Calculated properties

r²SCAN run on Sr4Cu2Al3 (C2/m), (110) surface, 7.8 Å film finished: mean distance to the nearest neighbour = 2.739 Å, distance between the film's outermost nuclei = 7.008 Å, shortest distance between two atoms = 2.355 Å
r²SCAN run on Sc3Ga (P63/mmc), (0001) surface, 9.8 Å film finished: mean distance to the nearest neighbour = 2.970 Å, distance between the film's outermost nuclei = 7.613 Å, shortest distance between two atoms = 2.880 Å
r²SCAN run on Y3Cu4Zn2 (C2/m), (110) surface, 15.5 Å film finished: mean distance to the nearest neighbour = 2.609 Å, distance between the film's outermost nuclei = 14.04 Å, shortest distance between two atoms = 2.375 Å
rVV10 run on SbAt3 (R-3), sheet, 2 layers finished: mean distance to the nearest neighbour = 3.155 Å, height between the outermost atoms = 10.73 Å, mean spacing of the layers = 6.986 Å
r²SCAN run on Pb4S3Se (100) (Pmmn), film thickness 10.5 Å finished: mean distance to the nearest neighbour = 2.865 Å, distance between the film's outermost nuclei = 8.544 Å, shortest distance between two atoms = 2.798 Å
r²SCAN run on Cr2La2CSi2 (100) (I4/mmm), film thickness 7.9 Å finished: mean distance to the nearest neighbour = 2.272 Å, distance between the film's outermost nuclei = 6.610 Å, shortest distance between two atoms = 1.867 Å
r²SCAN run on La2MgCa (110) (P4mm), film thickness 5.2 Å finished: mean distance to the nearest neighbour = 3.290 Å, distance between the film's outermost nuclei = 2.944 Å, shortest distance between two atoms = 3.259 Å
PBEsol run on Ni2ScLaSi2, film, in (11-20) orientation,, ~8 Å thick, indexed on the ordered crystal's axes, outermost La replaced by Ce finished: mean distance to the nearest neighbour = 2.487 Å, height between the outermost atoms = 6.279 Å, distance from a replaced site to the nearest atom of the rest of the film = 2.946 Å